Computed values

Calculations on ZrPd$_{5}$Ga$_{2}$ [I4/mmm] with DFT (r2SCAN) yield a unscreened plasma energy of free electrons of 3.68 eV, a least unscreened plasma energy over polarisations of 3.08 eV, a lowest plasmon of 12.06 eV, a sunlight absorbed by an opaque piece of 45 %, a daylight through a 10 nm film of 16 % and a width of hyperbolic range of 0.00 eV.
Calculations on BaCoPdSb$_{2}$ [P4/nmm] with r²SCAN+SOC yield a magnetic anisotropy constant of 0.26 MJ/m³ and a magnetic anisotropy energy of 0.20 meV per magnetic atom.
With DFT (r2SCAN), we obtain for MnZr3Se6 [R-3] an elastic constant (C11) of 118 GPa, an elastic constant (C12) of 27.7 GPa, an elastic constant (C13) of 28.0 GPa, an elastic constant (C33) of 75.7 GPa, an elastic constant (C44) of 31.2 GPa and an elastic constant (C14) of 0.0 GPa.
Calculations on LiSrUBr$_{6}$ [P-31c] with r²SCAN+U yield a volume of 33.7 Å³ per atom.
Calculations on KTl2In3F12 [R-3m] with DFT (r2SCAN) yield a calculated band gap of 4.45 eV.
Calculations on Y$_{2}$AuIn [Fm-3m] with DFT (r2SCAN) yield an electrons per atom (filled shells, Y 4d) of 2.0, a band centre from the Fermi level (filled shells, Y 4d) of -2.39 eV, an electrons per atom (filled shells, Au 5d) of 9.6, a band centre from the Fermi level (filled shells, Au 5d) of -4.81 eV, an electrons per atom (filled shells, In 5s) of 1.2 and a band centre from the Fermi level (filled shells, In 5s) of -5.88 eV.
With r²SCAN+U, we obtain for Na$_{2}$Mn$_{2}$O$_{3}$ [P4$_{3}$2$_{1}$2] an electron density of states mass of 0.47 m_e, an effective density of conduction states at 300 K of 8.2e+18 per cm³, a distance to the next conduction band of its spin of 1.77 eV, a hole mass of 3.2 m_e, a hole density of states mass of 7.1 m_e and an effective density of valence states at 300 K of 4.7e+20 per cm³.
With DFT (r2SCAN), we obtain for Y$_{2}$Au$_{2}$GeSi [P3m1] a shear modulus of 45.9 GPa, a Young's modulus of 119 GPa, a Poisson ratio of 0.30, a density of 8.97 g/cm³, a hydrostatic bulk modulus of 86.2 GPa and a universal anisotropy index of 1.4.